Simulation summary

cubic carbon diselenide (Pa-3) by MS-PBEl => effective mass of electrons 1.88 m0
La2NiZrO6 (R-3) by GGA-PBEsol (remark: not the ground state; doubtful) => effective mass of electrons 1.24 m0
tetragonal HgMg2S4Zn (I-42m), sheared by +2.25% between the [100] and [001] axes by GLLB-SC => effective mass of electrons 0.24 m0
triclinic C11H17NO3 (P1), uniaxial strain ε = -0.75% along [001] by rVV10 (remark: doubtful) => effective mass of electrons 5.03 m0